PBEsol+SOC gives Zn2Sc (Imma, #74) (keeping the TmZn2 lattice) a density of states within about 0.4 eV of the Fermi level of 0.754 states/eV per atom.
HSE06+D3(BJ) gives Ta4Ti4Se3S (I4mm, #107) a density of states within about 0.4 eV of the Fermi level of 0.383 states/eV per atom.